Computed values

formula, case, functional, remark, number of molecules per unit area at saturation (until sites run out or further molecules gain over 0.5 eV less than the first) [molecules per nm²]
"methylated amorphous SiO2 as a model for SiOCH, with 2.8 Si–CH3 nm⁻² and 1.4 OH nm⁻²", "inhibitor layer of methanesulfonic acid (bound by MeSO3H + OH* → CH3SO3* + H2O), 1.45 nm² cell", optB88-vdW//r2SCAN+rVV10, r2SCAN+rVV10 missed its lab check on layers' densities and losses; another form might fill its gaps; one patch of a glass that a learned potential made; the slab may have a lower form, 0.7